r²SCAN gives the lanthanum gold germanide La₂Au₃Ge (Fmmm) a volume of 24.1 Å^3/atom.
a hydrogen-like model (on r2SCAN's band mass) gives a copper interstitial (Cuᵢ) in Ag₃Ge₅P₆ (I4̄3m) (remark: a hydrogen-like estimate) a defect donor level below the conduction band edge of 0.01 eV and an energy separation between the deepest defect level and the nearest band edge of 0.01 eV.
RPBE predicts that the strontium nickel arsenide SrNi₅As₃ (Cmcm) (compare: elements) has a volume V from the Hammer–Hansen–Nørskov functional (RPBE) of 15.79 Å^3/atom and an E_form (GGA-RPBE) of -0.463 eV atom⁻¹.
r²SCAN gives the indium gallium phosphide In₃GaP₄ (I4̄2m) a magnetization M of 0.00 μB/atom.
r²SCAN predicts that Rb₂AgPS₄ (P1̄) has a ρ_calc of 3.29 g/cc, an E_hull (compound itself excluded from the hull) of -6 meV atom⁻¹ and a cohesive energy (E_coh) of 3.33 eV atom⁻¹.
r²SCAN predicts that the (021) facet of intermetallic HfPdAu₂ (Pmmn) has a surface energy per unit area of 1.40 J m⁻².
r²SCAN gives the copper magnesium indium sulfide CuMg₂InS₄ (I4̄2m) a calculated smallest direct band-gap energy Eg,dir of 1.53 eV.
r2SCAN+rVV10 gives HgCdSe2 (P-421m) a calculated Eg of 0.92 eV.
r2SCAN+D4 predicts that SiSe (Cmc2₁) has a calculated Eg of 0.56 eV.
r2SCAN+rVV10 gives the copper hafnium selenide Cu₂HfSe₃ (C2/m) a ρ_calc of 7.35 g/cc, an E_hull (compound itself excluded from the hull) of -1 meV atom⁻¹ and a cohesive energy (E_coh) of 4.69 eV atom⁻¹.
HSE gives CdGe₂O₅ (P1̄) a calculated smallest direct band-gap energy Eg,dir of 3.77 eV.
GGA-PBEsol gives intermetallic Zr₆Cr₇ (R3̄m) a bulk elastic modulus of 161 GPa.
r2SCANh predicts that the titanium niobium oxide Ti₇NbO₁₆ (Immm) has a calculated Eg of 0.00 eV.
r²SCAN predicts that CAs (P6₃/mmc) (ISPIN = 1) has a calculated smallest direct band-gap energy Eg,dir of 2.04 eV.
r²SCAN gives the (001) facet of intermetallic Ca₂Pd₂Cd (Immm) a r2SCAN molecular adsorption energy of N₂ of -0.20 eV.
HSE gives LiInSiO4 (Pnma) a calculated Eg of 5.08 eV.
r²SCAN predicts that intermetallic CaCu₉Ga₂ (I4₁/amd) has a bulk elastic modulus of 117 GPa.
r²SCAN predicts that La₈Ge₅Se (I4̄) has an elongation of the Wulff shape of 1.03, a flatness of the Wulff polyhedron of 1, a mean specific surface energy of the Wulff polyhedron of 0.90 J m⁻², a ΔEf (5 nm particle) of -0.915 eV atom⁻¹ and a sphericity of the equilibrium crystal shape of 0.97.
HSE gives TcIn32As7P24 (P1) a calculated Eg of 1.32 eV.
r²SCAN gives AuSbN₂ (I4̄2d) a volume of 15.5 Å^3/atom.
r²SCAN predicts that AgMg2AlS4 (I-42m) has a volume of 21.9 Å^3/atom.
the study of doping limits (r2SCAN, against HSE06's band edges) gives BaTe₂O₆ (Cmcm) a p-type doping limit above the VBM of 1.01 eV.
r²SCAN gives the mercury cadmium selenide Hg₃CdSe₄ (Pmn2₁) a volume of 29.4 Å^3/atom.
r2SCAN+rVV10, with faces that a learned potential relaxed and DFT didn't predicts that the tantalum iron boride TaFe₂B₂ (Cmmm) has a formation energy of a 5 nm nanoparticle from MLIP-relaxed slabs (no DFT relaxation) of -0.147 eV atom⁻¹.
r²SCAN predicts that the (201) facet of pyrite-type SnO₂ (Pa3̄) has a surface energy per unit area of 1.49 J m⁻².
r2SCAN+rVV10 gives the rubidium calcium chloride Rb₂CaCl₄ (I4/mmm) an E_form of -2.52 eV atom⁻¹.
r²SCAN predicts that intermetallic NaYAu₂ (Fm3̄m) (ISPIN = 1) has an E_form of -0.64 eV atom⁻¹.
r2SCAN+rVV10 gives InAsTe₃ (P2₁/m) an E_exf of 20.1 meV/Å^2 and an E_exf (no vdW term) of 5.36 meV/Å^2.
r²SCAN gives a neutral antimony vacancy (V_Sb) in palladium indium antimonide PdInSb (F4̄3m) a total magnetic moment change ΔM upon vacancy formation of 0.00 Bohr magnetons.
r²SCAN gives In₂TeS₄ (Pnna) a r2SCAN electronic dielectric constant of 5.07.
r2SCAN+U gives the copper iron indium oxide Cu₁₆FeIn₇O₃₂ (C2) a modulus of rigidity (G) of 69 GPa and an elastic modulus (E) of 182 GPa.
r²SCAN gives the yttrium lead sulfide Y₂PbS (I4₁/amd) an E_form of -1.44 eV atom⁻¹.